amorphous In2O3, O atom (bonded to 4 In; 3.82 Å from the defect) at interstitial H (charge -1; as a hydroxyl; nearest metals In at 2.5 Å, In at 2.7 Å, In at 2.8 Å, In at 2.9 Å and In at 2.9 Å) by HSE06 on r2SCAN geometries (remark: such values missed their lab check; a learned potential made the glass; it may ionize in a larger cell; metals trap two of the electrons, and in HSE06 such forms are almost never as stable as charge +1; includes a lasting rearrangement of the glass) -> quadrupole coupling C_Q of ¹⁷O 1.36 MHz
amorphous mixed oxide of indium, gallium and zinc in the atomic proportions 1:3:6, Ga atom (neighbours O at 1.86, 1.88, 1.93 and 2.17 Å; H at 1.63 Å; nearest metal Zn at 2.89 Å; 1.63 Å from the defect) at an O vacancy holding one H (charge -1; as H on metal; the missing O was bonded to 1 In, 1 Ga and 2 Zn; nearest metals Zn at 1.6 Å, Zn at 1.8 Å, Ga at 2.2 Å, In at 2.3 Å and Zn at 2.6 Å) by HSE06 on r2SCAN geometries (remark: such values missed their lab check; a learned potential made the glass; it may ionize in a larger cell; metals trap two of the electrons, and in HSE06 such forms are almost never as stable as charge +1) -> quadrupole coupling C_Q of ⁷¹Ga -12.3 MHz, field-gradient asymmetry η 0.62
reaction IrF6* → IrF5* + F* on Si-terminated IrSi(011) (axes b < a < c) precovered with 3.8 N(CH3)2 per nm², 1.57 nm² cell by rev-vdW-DF2 (remark: this method missed its lab check on clean surfaces' barriers; the layer rearranges into a higher form than its reference, and a lower one may exist) -> activation barrier from the adsorbed reactant 0.43 eV
gallium arsenide, point defect Ag_Ga, charge -1, spin 1/2, about C1 symmetry, nucleus: As with 4 Ga at 2.45 to 2.47 Å, 3.95 Å from the atom with the most spin by r2SCAN on HSE06 geometries (remark: sensitive to the k-mesh; the isotropic part lacks core polarization; in a test radical the isotropic part was over 25% off the all-electron value) -> isotropic ⁷⁵As hyperfine coupling a 25.0 MHz, axial ⁷⁵As hyperfine coupling b (A∥ = a + 2b) 15.1 MHz
aluminum nitride, (Mg_Al + Mg_Al) complex, charge -1, spin 1/2, about Cs symmetry, nucleus: Mg with 4 N at 2.00 to 2.07 Å, part of the defect, 2.07 Å from the atom with the most spin by DD-PBE0 on HSE06 geometries -> quadrupole coupling eQVzz/h of ²⁵Mg 9.43 MHz, net spin on the atom (in its Voronoi cell) 0.009 electrons
amorphous In-Ga-Zn oxide (In:Ga:Zn = 1:1:2), Ga atom (bonded to 4 O; 3.07 Å from the defect) at an O vacancy (charge +2; the missing O was bonded to 1 In and 2 Zn; nearest metals Zn at 2.0 Å, Zn at 2.4 Å, In at 2.7 Å, Ga at 3.1 Å and Ga at 3.5 Å) by LAK on r2SCAN geometries (remark: such values missed their lab check; a learned potential made the glass) -> quadrupole coupling C_Q of ⁷¹Ga 32.3 MHz
thermal atomic layer deposition of Co on Co(0001) with Co[MeC(NMe)2]2 as precursor and O3 as co-reactant, doses: 10 Pa for 2 s then 100 Pa for 10 s, with 5 s purges, Me-amd: N,N'-dimethylacetamidinate by a mean-field microkinetic model on r2SCAN+rVV10//rev-vdW-DF2 (worse than guessing on published processes) (remark: this model missed its lab check; the growth of metal is probably false, as such processes give oxides; the model has no sink for the precursor's carbon, so any that stays limits growth; the precursor may be bound too weakly, as this method favours another spin; saturation is unsure, as dense layers rebuild the surface; no growth of Co, with solid Co3O4 favoured; that may be false, as this functional puts deposition too far uphill) -> net Co growth per cycle (100 °C) 0.00 atoms/nm², net Co growth per cycle (200 °C) 0.00 atoms/nm², net Co growth per cycle (300 °C) 0.00 atoms/nm²
amorphous Al2O3 (a-Al2O3) by HSE06 on r2SCAN+rVV10 cells (remark: a learned potential made the glass) -> computed gap with tail states 5.53 eV
reaction of adsorbed Ir(hfac) with adsorbed H giving adsorbed Ir and adsorbed Hhfac on Ir(100), Hhfac: hexafluoroacetylacetone (enol), hfac: hexafluoroacetylacetonate by optB88-vdW//rev-vdW-DF2 (remark: this method puts whole depositions too far uphill) -> reaction energy (each species adsorbed separately) -0.05 eV
Si2N2O (Cmc21), Au migration by the interstitial mechanism, path: the lowest for long-range travel along one line, charge +1 by r2SCAN (remark: not checked against measurements) -> migration barrier 0.55 eV, migration volume (positive if pressure raises the barrier) 5.5 Å³, slope of the migration barrier with tensile biaxial strain in the (001) plane -105 meV/%, slope of the migration barrier with tensile strain under uniaxial stress along [100] -10 meV/%
amorphous mixed oxide of indium, gallium and zinc in the atomic proportions 2:1:1, In atom (bonded to 6 O at 2.12 to 2.30 Å), defect-free, quenched sample 8 by HSE06 on r2SCAN geometries (remark: such values missed their lab check, which had only other elements; a learned potential made the glass) -> quadrupole coupling C_Q of ¹¹⁵In -104 MHz
SiH2Br2* dissociation to SiH2Br* + Br* over Si-terminated HfSi(210) (lattice constants b < c < a) by harmonic transition-state theory on rev-vdW-DF2 (remark: this method missed its lab check on barriers; it probably has a faster way to split) -> log10 of the forward rate constant in s⁻¹ (200 °C) 10.0, log10 of the forward rate constant in s⁻¹ (300 °C) 10.4, log10 of the forward rate constant in s⁻¹ (400 °C) 10.7, log10 of the backward rate constant in s⁻¹ (300 °C, per site at unit coverages) 5.6, log10 of the reaction probability per collision from the gas (300 °C) 0.0
Co(acac)2 adsorbed on Co/Si-terminated CoSi(100) precovered with 14.1 Si per nm², 1.56 nm² cell, acac: acetylacetonate by optB88-vdW//rev-vdW-DF2 (remark: the same calculation in rev-vdW-DF2 missed its lab check on clean surfaces; the surface itself rearranges; an adsorbed state may be short-lived) -> adsorption energy (negative if bound) -2.49 eV, change in adsorption energy from the clean surface (positive if weaker) 0.54 eV
the aqueous cleavage of the Si-Ge bond of Si(OH)-Ge at a corner of a ten-atom cage cut from silicon and capped with H, as on a (111) face, with Si elsewhere (a cluster model of SiGe) by F⁻, 3 further explicit waters, etchant at 1 mol/L, associative path by PBE0-D3(BJ)/SMD//B3LYP-D4 (remark: this method missed its lab check) -> Gibbs energy of the reactant complex relative to the separated reactants (25 °C) 17.3 kJ/mol, Gibbs energy of the first transition state relative to the separated reactants (Si-F forms, 25 °C) 46.0 kJ/mol, Gibbs energy of the first intermediate relative to the separated reactants (adduct, 25 °C) 30.5 kJ/mol, Gibbs energy of the second intermediate relative to the separated reactants (with the bond broken and a new group on the center, 25 °C) 29.0 kJ/mol, Gibbs energy of the third transition state relative to the separated reactants (H transfer, 25 °C) 60.0 kJ/mol, Gibbs energy of the product complex relative to the separated reactants (25 °C) -6.2 kJ/mol
amorphous In-Ga oxide (In:Ga = 1:5), O atom (neighbours Ga at 1.82 Å (which has 4 O), Ga at 1.85 Å (4 O), Ga at 1.91 Å (4 O); 2.44 Å from the defect) at an O vacancy (charge +2; the missing O was bonded to 3 Ga; nearest metals Ga at 2.1 Å, Ga at 2.4 Å, Ga at 3.0 Å, Ga at 3.1 Å and Ga at 3.6 Å) by HSE06 on r2SCAN geometries (remark: such values missed their lab check; a learned potential made the glass; includes a lasting rearrangement of the glass) -> quadrupole coupling C_Q of ¹⁷O 6.09 MHz, field-gradient asymmetry η 0.14
ruthenium monosilicide (Pm-3m), Ta diffusion by exchange with a vacancy, on Si's site, paired with a vacancy of Si by r2SCAN -> Bader charge of Ta (in the lowest state) 1.51 e, magnetic moment of Ta (in the lowest state) 0 μB, relaxation volume (in the lowest state) 1.3 Å³, shortest Ta-Ru distance (in the lowest state) 2.55 Å, shortest Ta-Si distance (in the lowest state) 2.91 Å
orthorhombic YF3 (Pnma), Si on F's site, on the 4c site with 3 Y + 8 F neighbours at a mean 2.63 Å by HSE06 (remark: this charge state isn't settled) -> distance from the Si atom to its nearest neighbour, F (charge 0) 1.98 Å, displacement of the Si atom from the lattice site (charge 0) 0.56 Å, distance from the Si atom to its nearest neighbour, Y (charge -1) 2.59 Å, displacement of the Si atom from the lattice site (charge -1) 0.27 Å, distance from the Si atom to its nearest neighbour, Y (charge -2) 2.65 Å, displacement of the Si atom from the lattice site (charge -2) 1.08 Å
gas-phase dissociation AsMe2(NEt2) → AsMe2 + NEt2 by r2SCAN-D4//ωB97X-D3(BJ) (remark: not checked against measurements) -> bond dissociation energy at 0 K 2.09 eV
Nb (Im-3m), Hf migration by the vacancy mechanism, on Nb's site, paired with a vacancy of Nb by r2SCAN -> Bader charge of Hf (in the lowest state) 0.75 e, magnetic moment of Hf (in the lowest state) 0 μB, relaxation volume (in the lowest state) -4.6 Å³, shortest Hf-Nb distance (in the lowest state) 2.89 Å
amorphous In-Zn oxide (In:Zn = 1:2), Zn atom (with a share of the trapped electrons; neighbours O at 1.94, 1.98 and 2.02 Å; nearest metal Zn at 2.42 Å; 2.9 Å from the defect) at an O vacancy holding one H (charge -1; as H on metal; the missing O was bonded to 3 In and 2 Zn; nearest metals In at 1.8 Å, Zn at 2.1 Å, In at 2.3 Å, In at 2.8 Å and Zn at 2.9 Å) by r2SCAN (remark: not checked against measurements; a learned potential made the glass; it may ionize in a larger cell; metals trap two of the electrons, and in HSE06 such forms are almost never as stable as charge +1; without the cell's charged background, about 0.2 eV higher per unit of positive charge; with the core hole its sign may differ) -> initial-state Zn 1s binding-energy shift (relative to its element's mean in the defect-free film) 0.77 eV, initial-state Zn 1s binding-energy shift (relative to the same atom without the defect) 0.79 eV
interstitial V in amorphous TiB2, relaxed from the largest voids, mean over sites by PBEsol on r2SCAN geometries (remark: the same calculation in r2SCAN missed its lab check; a learned potential made the glass; the glass settled further at some sites; other atoms move most in some hops; some hops don't start from their lowest state; single hops understate the barrier to diffusion) -> barrier of the easiest single hop 2.30 eV, solution energy at the easiest hop's saddle (against bulk V) 1.06 eV
freestanding AlN thin film with (10-10) orientation and 6 cation layers derived from the wurtzite structure (P63mc), 3×2 cell, bare, doped with 1 Lu for Al per 92 Å² cell, dopants in the outermost cation layer by r2SCAN on r2SCAN+rVV10 geometries (remark: the same calculation in r2SCAN+rVV10 missed its lab check) -> segregation energy from the film's middle (negative if favorable) -1.630 eV per Lu
amorphous mixed oxide of indium, gallium and zinc in the atomic proportions 3:1:1, O atom (bonded to 2 In and 1 Ga; 1.82 Å from the defect) at interstitial H (charge +1; as a hydroxyl; nearest metals Zn at 2.4 Å, Zn at 2.4 Å, In at 2.7 Å, In at 2.9 Å and Ga at 3.0 Å) by HSE06 on r2SCAN geometries (remark: such values missed their lab check; a learned potential made the glass) -> quadrupole coupling C_Q of ¹⁷O 3.94 MHz
gas-phase dissociation NbF5(py)⁺ → NbF4(py)⁺ + F, py: pyridine by ωB97M-V//ωB97X-D3(BJ) (remark: not checked against measurements) -> dissociation energy at 0 K 1.99 eV
In_3/(2×1)-O/W(110) (θ_O = 0.5 ML, O at 3-fold hollow sites), lowest heaped or upright form by r2SCAN+rVV10 -> shortest In-In distance within the cluster 3.05 Å, shortest distance to a surface O atom 2.58 Å, net Bader charge on the cluster 0.81 e, net Hirshfeld spin moment on the cluster 0.0 μB, adhesion energy against the free cluster frozen in this shape (positive if bound) 4.56 eV
WCl5 adsorbed on Si(100)-(2×1) with one NH2 and one H per dimer, all NH2 on the same side of the row, coverage 0.85 per nm², intact by r2SCAN+rVV10 (remark: not checked against measurements; the gap nearly closes, so it's sensitive to the cell and method) -> adsorption energy (negative if bound) -1.69 eV
reaction TiCl4* → TiCl3* + Cl* on Al-terminated γ-TiAl(110) precovered with 8.8 Cl per nm², 1.37 nm² cell by RPBE//rev-vdW-DF2 (remark: the layer has a lower arrangement that the search missed; the surface itself rearranges; the layer rearranges into a higher form than its reference, and a lower one may exist; the search may have missed a lower arrangement of the layer; may include a further rebuilding of the surface; the layer is metastable; only an estimate, as no saddle converged) -> energy of the transition state relative to the gas-phase reactant 4.75 eV
P21/c monoclinic phase of ZrO2 with Si dopants on 3.12% of cation sites and Sn co-dopants on 3.12%, stress-free, one quasi-random Zr30SiSnO64 cell by r2SCAN+rVV10 (remark: not checked against measurements) -> Hill bulk modulus 206 GPa, Hill shear modulus 85 GPa
α-cristobalite SiO2(101) with 4.9 Cl per nm², recoil ejection of Si from the surface, kick along the outward normal to the Si atom, which has 4 Si-O bonds to the surface and lies 3.37 Å below the highest atom, 1.63 nm² cell at 0 K, one trajectory after a recoil of 28.59 eV, the departing fragment being the kicked atoms with any ligands that hung on them, less any that have broken away by r2SCAN molecular dynamics -> greatest force pulling the departing fragment back 13.54 eV/Å, rise of the departing fragment at the greatest force 0.54 Å
GeH4/Si0.5Ge0.5(100) with OH bonded to the dimer Si and H bonded to the dimer Ge, alternating from side to side along the row, coverage 0.82 per nm², intact by RPBE-D3//r2SCAN+rVV10 (remark: not checked against measurements; one random arrangement of the alloy) -> adsorption energy (negative if bound) -0.23 eV
the gas-phase dissociation Pt(OH)(Me-amd)⁻ (rearranged) → Pt(OH)⁻ + Me-amd, Me-amd: N,N'-dimethylacetamidinato by ωB97M-V//ωB97X-D3(BJ) (remark: not checked against measurements) -> dissociation energy at 0 K 3.81 eV
BeO (wurtzite), Mg content 25% of cation sites, stress-free, one quasi-random Be36Mg12O48 cell, uniform polarization reversal through the layered hexagonal structure by PBEsol (remark: the same calculation in r2SCAN+rVV10 missed its lab check; real films switch at far lower fields) -> intrinsic coercive field from the path's steepest slope (forward) 37.2 MV/cm, intrinsic coercive field from the path's steepest slope (backward) 35.1 MV/cm